First-principles data

Crystal & Case & Method & Remark & Nearest nonbonded approach of adsorbate O to surface H [angstrom] \\
\hline
Mo(CO)6/β-Si3N4(0001) with 6.0 OH and 6.0 NH per nm² & coverage 0.67 per nm², intact & r2SCAN+rVV10 & the surface is metastable, as it has a lower form & 2.43 \\